DFT results

r2SCAN+U run on PbMn2F6(100) surface [Pmn2_1] finished: surface energy per unit area = 0.37 J/m^2
r2SCAN meta-GGA run on SrTiTeO5 [P2_1/m] finished: volume = 13.6 Å3/atom